Bi2Sb4Se3Te6 in P3m1, #156, V(Sb)^{0} center (site 2 of 4), 45-atom cell, from the pure elements
functional: HSE06+D3(BJ)
remark: doubtful: it includes the strain energy of another functional's geometry
defect formation enthalpy ΔHf: 2.46 eV